First-principles data

With r2SCAN, we obtain for V2WMn [P4/mmm, No. 123] a modulus of rigidity (G) of 107 GPa, a Young's modulus E of 258 GPa, a Poisson ratio (ν) of 0.21, a D_calc of 10.1 g/cm³, a bulk modulus under hydrostatic loading of 149 GPa and an elastic anisotropy (universal index) of 0.06.
With r2SCAN, we obtain for CdZn3Se4 [P-43m, No. 215] a modulus of rigidity (G) of 24.8 GPa, a Young's modulus E of 65.5 GPa, a Poisson ratio (ν) of 0.32, a D_calc of 5.36 g/cm³, a bulk modulus under hydrostatic loading of 61.2 GPa and an elastic anisotropy (universal index) of 0.80.